| Formula | Space group | System | Functional | Remark | Result |
|---|---|---|---|---|---|
| Nb4Ta2C3 | No. 156 | - | SevenNet-0 (machine-learned potential) | - | Voigt–Reuss–Hill shear modulus 64.54 GPa; E_VRH 176.8 GPa; second-order elastic constant C11 334.5 GPa; second-order elastic constant C12 159.7 GPa; second-order elastic constant C13 174.6 GPa; second-order elastic constant C33 354.8 GPa |
| SnTiSr4O8 | No. 12 | - | LDA+U | - | bulk modulus K 141 GPa |
| PdO2F2 | No. 2 | - | r2SCAN+rVV10 | - | lattice parameter b 5.380 angstrom; c 5.634 angstrom; ρ_calc 4.785 g cm⁻³; mean NN distance 1.704 angstrom |
| Ta2WMo | F-43m | - | DFT (PBEsol) | - | second-order elastic constant C44 69.65 GPa; Poisson's ratio (Hill) 0.356; longitudinal wave velocity of the polycrystalline aggregate 4.739 km s⁻¹; transverse acoustic velocity vT in polycrystalline form 2.241 km s⁻¹; Debye temperature (elastic) 295.4 K |
| TiPtAuAg | I-4m2 | - | SG4 | - | formation energy -0.40 eV/atom |
| VFePt2 | P4/mmm | - | r2SCAN meta-GGA | doubtful | lowest zone-centre optic mode frequency (negative when imaginary) 93.94 cm-1 |
| Y2Cu3Zn | Cm | - | DFT (PBEsol) | - | mean atomic volume 17.5 Å³/atom |
| Ge2C3 | No. 12 | using the Si2C3 cell parameters | LC-ωPBE | - | computed min. direct gap 7.401 eV |